With DFT-HSE06, we obtain for the Sc_Hf-Ti_Hf complex in baddeleyite-type HfO₂ (spin-1/2 center with charge 0 and roughly C1 symmetry) (remark: a lower, rearranged state exists) a summed spin population Σρ(Hf) of -0.03 electrons, a summed spin population Σρ(O) of 1.04 electrons, a summed spin population Σρ(Sc) of -0.01 electrons and a summed spin population Σρ(Ti) of 0.00 electrons.